{"formula": "rhombohedral MgZnGe2O6", "sg": "R3", "xc": "MACE-MPA-0+D3(BJ) (machine-learned potential)", "modulus of rigidity (Hill average) [GPa]": 79.17, "Hill Young's modulus EH [GPa]": 205.9, "elastic tensor component C11 [GPa]": 341.1, "elastic tensor component C12 [GPa]": 141.5, "elastic tensor component C13 [GPa]": 85.25, "elastic tensor component C33 [GPa]": 265.8}
{"formula": "Sn", "sg": "Fm-3m", "xc": "GFN1-xTB (tight binding)", "modulus of rigidity (Hill average) [GPa]": 78.58, "Hill Young's modulus EH [GPa]": 206.4, "elastic tensor component C11 [GPa]": 230.8, "elastic tensor component C12 [GPa]": 161.2, "elastic tensor component C44 [GPa]": 134.3, "measured": "Sn (I41/amd): shear modulus 20 GPa, Young's modulus 44.3 GPa (298 K)"}